Simulation summary

## HgZn5S5Se in P3m1
DFT (PBEsol) results
hole effective mass m<sub>h</sub>* harmonically averaged over directions: 0.376 m0
shear modulus (VRH average): 28.94 GPa
VRH Young's modulus: 76.53 GPa
C<sub>11</sub>: 109.9 GPa
C<sub>12</sub>: 54.13 GPa

## calcite-type GaBO3 in R-3c
HSE06 hybrid DFT results
calculated band-gap energy: 6.22 eV

## Zn<sub>2</sub>CdS<sub>3</sub> in #119, +0.75% (001) biaxial strain
DFT (PBEsol) results
hole effective mass m<sub>h</sub>* harmonically averaged over directions: 0.342 m0
total energy per atom referenced to zero strain: 0.468 meV/atom
direction-averaged in-plane stress σ<sub>ip</sub> (positive for tension): 0.552 GPa

## Na3Sr3AsSb2 in P-62m
DFT-LDA results
lowest optical-branch frequency at the BZ center (negative for an imaginary mode): 89.12 cm-1